Formula  Symmetry  Case  Theory  Remark  Result
Al3P2As  P3m1  -  DFT-LDA  -  direction-averaged hole mass m_h (harmonic mean) 0.303 m_0
ZrSiO4  Imm2  at the lattice parameters of GeSiO4  GGA-PBE  doubtful  direction-averaged hole mass m_h (harmonic mean) 1.931 m_0
CSiO4  P-3m1  -  BLYP  -  direction-averaged hole mass m_h (harmonic mean) 1.291 m_0
H2O  P42nm  +2.4% uniaxial deformation along [001]  GLLB-SC  doubtful  direction-averaged hole mass m_h (harmonic mean) 3.148 m_0
ordered AlP0.75As0.25  I-42m  +1% (001) biaxial strain  GGA-PBEsol  -  direction-averaged hole mass m_h (harmonic mean) 0.324 m_0; E_strained − E_unstrained 1.507 meV atom⁻¹; mean in-plane stress σ_∥ (positive = tensile) 1.169 GPa
GeBi2Te4  -  sheet, -1% uniaxial strain along a shortest lattice vector  GGA-PBE  -  direction-averaged hole mass m_h (harmonic mean) 0.490 m_0; E_strained − E_unstrained 0.574 meV atom⁻¹; 2D uniaxial stress σ (positive in tension) -0.742 N/m
ordered In0.5Ga0.25Al0.25P  R3m  -  vdW-DF2  -  direction-averaged hole mass m_h (harmonic mean) 0.191 m_0
RbLaS2  R-3m  -1.6% uniaxial deformation along [0001]  GGA-PBEsol  doubtful  direction-averaged hole mass m_h (harmonic mean) 0.737 m_0
MgZn5O6  R3  -1% biaxial strain in the (0001) plane  GGA-PBE  -  direction-averaged hole mass m_h (harmonic mean) 0.636 m_0
ordered In1.5Ga0.5S3  R3  -  SCAN  -  direction-averaged hole mass m_h (harmonic mean) 0.702 m_0
GeSe  -  sheet, +3% uniaxial strain along a shortest lattice vector, other dimensions held  DFT-LDA  -  direction-averaged hole mass m_h (harmonic mean) 0.172 m_0; E_strained − E_unstrained 6.478 meV atom⁻¹; 2D uniaxial stress σ (positive in tension) 1.688 N/m
Pb4Sb2S5Te2  R-3m  -  vdW-DF-cx  doubtful: the gap is so narrow that the bands may be inverted  direction-averaged hole mass m_h (harmonic mean) 0.101 m_0
TiSiC2  P63mc  -  GGA-PBEsol  -  direction-averaged hole mass m_h (harmonic mean) 0.738 m_0; arithmetic mean of the Voigt and Reuss shear moduli 76.10 GPa; modulus of elasticity (Hill average) 200.9 GPa; second-order elastic constant C11 342.8 GPa; second-order elastic constant C12 124.7 GPa
Li4ZrTiSi2O10  P4mm  -2.4% biaxial strain in the (001) plane  LAK  -  direction-averaged hole mass m_h (harmonic mean) 1.685 m_0; E_strained − E_unstrained 9.102 meV atom⁻¹; mean in-plane stress σ_∥ (positive = tensile) -5.594 GPa
Ga2AlPSb2  Imm2  -  rSCAN  -  direction-averaged hole mass m_h (harmonic mean) 0.112 m_0
NaInO2  R-3m  -  GLLB-SC  doubtful  direction-averaged hole mass m_h (harmonic mean) 2.331 m_0
CaCu2GeSe4  I-4  -  GGA-PBEsol  doubtful: the gap is so narrow that the bands may be inverted  direction-averaged hole mass m_h (harmonic mean) 0.214 m_0
SrCd2PAs  P4mm  -  RPBE  doubtful  direction-averaged hole mass m_h (harmonic mean) 0.426 m_0
Li3AuO2  R-3c  -  GGA-PBE  -  direction-averaged hole mass m_h (harmonic mean) 1.868 m_0
beta-SnF2  P212121  -  GGA-PBEsol  -  direction-averaged hole mass m_h (harmonic mean) 1.628 m_0
CsGeClI2  Pmm2  -  GGA-PBEsol  -  direction-averaged hole mass m_h (harmonic mean) 0.091 m_0
WMoSe2Te2  P3m1  -  r2SCAN+rVV10  -  direction-averaged hole mass m_h (harmonic mean) 0.955 m_0
M'-YTaO4  -  -3% (100) biaxial strain  GGA-PBEsol  -  direction-averaged hole mass m_h (harmonic mean) 1.742 m_0; E_strained − E_unstrained 20.61 meV atom⁻¹; mean in-plane stress σ_∥ (positive = tensile) -9.102 GPa
ordered PbZr0.5Ti0.5O3  I4mm  +2% (001) biaxial strain  GGA-PBEsol  -  direction-averaged hole mass m_h (harmonic mean) 0.531 m_0; E_strained − E_unstrained 7.422 meV atom⁻¹; mean in-plane stress σ_∥ (positive = tensile) 4.679 GPa
ordered KCd0.5Zn0.5Sb  P-6m2  -  r²SCAN  doubtful: the gap is so narrow that the bands may be inverted  direction-averaged hole mass m_h (harmonic mean) 0.112 m_0
SiO2  Cc  +2.4% shear strain between [100] and [010]  DFT-LDA  doubtful  direction-averaged hole mass m_h (harmonic mean) 2.908 m_0
Cd4PTe2Br  Pmm2  +1.6% uniaxial deformation along [100]  GLLB-SC  -  direction-averaged hole mass m_h (harmonic mean) 0.380 m_0
GdGa3O6  Cm  -  rSCAN  -  direction-averaged hole mass m_h (harmonic mean) 1.504 m_0; largest local spin magnetic moment μ_spin 6.746 μB
ordered W0.5Mo0.5Se0.5TeS0.5  P3m1  -  DFT-LDA  -  direction-averaged hole mass m_h (harmonic mean) 1.112 m_0
Sr2GaNbO6  P4/mmm  -  SCAN  doubtful  direction-averaged hole mass m_h (harmonic mean) 1.259 m_0
Sr2ZrSnO6  P4/mbm  -  GGA-PBE  doubtful  direction-averaged hole mass m_h (harmonic mean) 2.354 m_0
BaSeTe  Cc  -  GLLB-SC  doubtful  direction-averaged hole mass m_h (harmonic mean) 1.205 m_0